First-principles data

H-terminated Ge(111) (one H per surface Ge atom), etch step (*Ge)2GeBr2 + HBr(g) → (*Ge)GeBr3 + *GeH (HBr breaking the Ge-Ge back bond; once the site has reacted with 1 HBr), lateral cell size: 1.25 nm² by transition-state theory on HSE06-D3(BJ)//r2SCAN+rVV10 (remark: r2SCAN+rVV10 missed its lab check on barriers) => log10 of the rate of passage through the TS in s⁻¹ per free site from the gas-phase reactant at 1 Torr and 25 °C -21.7, log10 of the rate of passage through the TS in s⁻¹ per free site from the gas-phase reactant at 1 Torr and 250 °C -10.9, log10 of the rate of passage through the TS in s⁻¹ per free site from the gas-phase reactant at 1 Torr and 600 °C -5.1, log10 of the elementary-step rate constant in s⁻¹ from the adsorbed state at T = 25 °C -17.1, log10 of the elementary-step rate constant in s⁻¹ from the adsorbed state at T = 250 °C -4.3, log10 of the elementary-step rate constant in s⁻¹ from the adsorbed state at T = 600 °C 2.6
OH-terminated α-cristobalite SiO2(101), 4.9 single SiOH/nm², reaction O-Ni(dmap)* + H2O → O-Ni(OH)* + Hdmap (co-reactant's ligand exchange; following O-H* + Ni(dmap)2 → O-Ni(dmap)* + Hdmap; the grafted Ni is bonded to one O of the surface; dmap = 1-dimethylamino-2-propoxo), 1.63 nm² simulation cell by transition-state theory on r2SCAN+rVV10 (remark: this method missed its lab check on barriers; a higher saddle may lie on the way; the products lie above the transition state; the reference surface isn't in its lowest form; the reference surface relaxed to a lower form) => log rate (base 10, s⁻¹ per free site) with the gas at 1 Torr as the initial state, at 300 °C 4.5, log rate (base 10, s⁻¹ per free site) with the gas at 1 Torr as the initial state, at 400 °C 4.1, log10 k_ads→TS (k in s⁻¹) at 100 °C 6.8, log10 k_ads→TS (k in s⁻¹) at 200 °C 8.0, log10 k_ads→TS (k in s⁻¹) at 300 °C 8.8, log10 k_ads→TS (k in s⁻¹) at 400 °C 9.4
dimer-reconstructed Si(100)-(2×1) surface with each dimer atom capped by one H, etch step F2(g) → 2 F (together on a further Si), with the surface's Si-Si and Si-H parted, and Si-H formed (the first reaction of F2 near the Si-Si dimer bond of (*Si)2(*SiH)SiF), in-plane supercell area: 1.18 nm2 by transition-state theory on rev-vdW-DF2//r2SCAN+rVV10 (remark: r2SCAN+rVV10 missed its lab check on barriers; another bond may react more easily; the saddle may be that of another motion) => lg(r/s⁻¹) per free surface site at 250 °C, starting from the gas at a pressure of 1 Torr 4.6, lg(r/s⁻¹) per free surface site at 600 °C, starting from the gas at a pressure of 1 Torr 4.4